Calculated properties

| Crystal | Symmetry | Case | Method | Result |
|---|---|---|---|---|
| CoNiW₂P₄ | #164 | at 4.5 gigapascals | v2-sregTM | density of states within about 0.2 eV of the Fermi level 0.311 states/eV per atom |
| In₇GaSe₄S₄ | #156 | +1.5% strain along the [0001] axis, no transverse cell relaxation | r2SCAN+D3(BJ) | computed band gap 1.1 eV |
| NaBiSn2O6 | P4/mmm | - | DFT-PBEsol | volume 13 Å³ per atom |
| Ag₂Sb₂SeS₅ | #8 | at 3 gigapascals | DFT-r2SCAN | lattice constant a 13.98 Å; lattice constant b 3.768 Å; lattice constant c 9.410 Å; density 5.007 g/cm³; mean distance to the nearest neighbour 2.478 Å; shortest distance from Ag to its first shell of neighbours 2.520 Å |
| B6NP5 | Pmm2 | - | PET-OMat-S (machine-learned potential) | formation energy -0.4 eV per atom |
| GaAl₂PAs₂ | #44 | under biaxial strain of -1% in the (100) plane | DFT-PBEsol | static dielectric constant 12 |
| MnPd₃Ni₁₂ | #123 | - | WC | computed band gap 0.0 eV |
| PtSc₂SnO₆ | #146 | - | DFT-HSE06 | formation energy -2.1 eV per atom |
| Rb3KCu2Sb2 | Pm | - | DFT-HSE06 | mean distance from the Sb site to its 2 nearest neighbours 2.518 Å |
| TiTaMo₂O₆ | #146 | - | DFT (LDA) | density of states within about 0.2 eV of the Fermi level 0.724 states/eV per atom |
| C₁₄H₁₀N₄S₄ | #12 | uniaxially strained by -1.2% along [001] | r2SCAN+D3(BJ) | density of states within about 0.4 eV of the Fermi level 0.169 states/eV per atom; energy relative to the unstrained cell 0.219 meV/atom; uniaxial stress, positive in tension -0.627 GPa |
| CH₃Cl | #14 | - | HSEsol | computed smallest direct gap 6.757 eV; hole mass (harmonic mean over directions) 2.737 m_e |